DFT results

NbFeGe (niobium iron germanide) (space group Amm2, no. 38), neutral Nb vacancy, site 2a at 0 0 0, Nb-rich; DFT-r2SCAN; formation energy before relaxation 2.39 eV; change in net magnetic moment 0.8 μB
OS₂Y₂ (space group P2₁/c, no. 14), neutral S vacancy, site 4e at 0.42 0.22 0.47, S-rich; DFT-r2SCAN; formation energy before relaxation 4.78 eV; change in net magnetic moment 0.0 μB
Ti2GaC MAX phase (space group P63/mmc), neutral C vacancy, C-rich; DFT-r2SCAN; formation energy before relaxation 3.51 eV; change in net magnetic moment 0.0 μB
Cu₂Se₄SiZn (space group Pmn2₁, no. 31), neutral Se vacancy, site 2a at 0 0.68 0.35, Se-rich; DFT-r2SCAN; formation energy before relaxation 3.72 eV; change in net magnetic moment 0.0 μB
Y4Ru3Au (space group P4/mmm), neutral Ru vacancy, site 1c at 0.5 0.5 0, Ru-rich; DFT-r2SCAN; formation energy before relaxation 0.58 eV; change in net magnetic moment 0.0 μB
BaMg₂P₂ (barium magnesium phosphide) (space group P3̄m1, no. 164), neutral Mg vacancy, Mg-rich; r2SCAN+rVV10; formation energy before relaxation 4.56 eV; change in net magnetic moment 1.9 μB
Hf₃Cu₄Ge₂ (hafnium copper germanide) (space group P6̄2m, no. 189), neutral Hf vacancy, Hf-rich; DFT-r2SCAN; formation energy before relaxation 3.05 eV; change in net magnetic moment 0.0 μB
P₂S₆Sr₂ (space group P2₁/c, no. 14), neutral P vacancy, P-rich; DFT-r2SCAN; formation energy before relaxation 7.10 eV; change in net magnetic moment 1 μB
Sc₃Ni₂Si₃ (scandium nickel silicide) (space group Cmcm, no. 63), neutral Sc vacancy, site 4c at 0 0.14 0.25, Sc-rich; DFT-r2SCAN; formation energy before relaxation 3.65 eV; change in net magnetic moment 0.0 μB
La6MnGe2S14 (space group P3), neutral S vacancy, site 1b at 1/3 2/3 0.21, S-rich; DFT-r2SCAN; formation energy before relaxation 2.78 eV; change in net magnetic moment 0.0 μB
Ca2MnIr3Ge4 (space group P-4m2), neutral Ge vacancy, site 1d at 0 0 0.5, Ge-rich; DFT-r2SCAN; formation energy before relaxation 1.86 eV; change in net magnetic moment 0.6 μB
Fe₃AlC (iron aluminum carbide) (space group R3̄m, no. 166), neutral Fe vacancy, Fe-rich; DFT-r2SCAN; formation energy before relaxation 1.44 eV; change in net magnetic moment 2.8 μB
Ag2B2SeS3 (space group C2), neutral B vacancy, B-rich; DFT-r2SCAN; formation energy before relaxation 3.14 eV
Sm₂Fe₁₂P₇ (samarium iron phosphide) (space group P6̄, no. 174), neutral Sm vacancy, site 1d at 1/3 2/3 0.5, Sm-rich; DFT-r2SCAN; formation energy before relaxation 3.48 eV; ΔM_tot (excluding 4f moments) 0.6 μB
YCuSb₂ (yttrium copper antimonide) (space group P4/nmm, no. 129), neutral Y vacancy, Y-rich; DFT-r2SCAN; formation energy before relaxation 3.96 eV; change in net magnetic moment 0.0 μB
Cu₈Si (copper silicide) (space group I4/mmm, no. 139), neutral Si vacancy, Si-rich; DFT-r2SCAN; formation energy before relaxation 1.19 eV; change in net magnetic moment 0.0 μB
Mn2CoSn (space group Imm2), neutral Co vacancy, Co-rich; DFT-r2SCAN; formation energy before relaxation 0.64 eV; change in net magnetic moment 1.2 μB
intermetallic TaW (space group Fd3̄m, no. 227), neutral Ta vacancy, Ta-rich; DFT-r2SCAN; formation energy before relaxation 3.95 eV; change in net magnetic moment 0.0 μB
MgTa₂O₆ (magnesium tantalum oxide) (space group P4₂/mnm, no. 136), neutral O vacancy, site 8j at 0.3 0.3 0.32, O-rich; DFT-r2SCAN; formation energy before relaxation 7.11 eV; change in net magnetic moment 0.0 μB
La2Ru3Ge5 (space group Ibam), neutral Ge vacancy, site 4b at 0.5 0 0.25, Ge-rich; DFT-r2SCAN; formation energy before relaxation 2.62 eV; change in net magnetic moment 0.0 μB
Mg₃MoO₆ (magnesium molybdenum oxide) (space group R3, no. 146), neutral Mo vacancy, Mo-rich; DFT-r2SCAN; formation energy before relaxation 17.66 eV; change in net magnetic moment 2 μB
HfGe2 (space group Cmcm), neutral Ge vacancy, site 4c at 0 0.44 0.25, Ge-rich; DFT-r2SCAN; formation energy before relaxation 1.27 eV
wolframite-type MgMoO₄, neutral O vacancy, site 4g at 0.28 0.39 0.06, O-rich; DFT-r2SCAN; formation energy before relaxation 5.09 eV; change in net magnetic moment 0.0 μB
CsCl-type AlSc, neutral Sc vacancy, Sc-rich; DFT-r2SCAN; formation energy before relaxation 1.88 eV; change in net magnetic moment 0.0 μB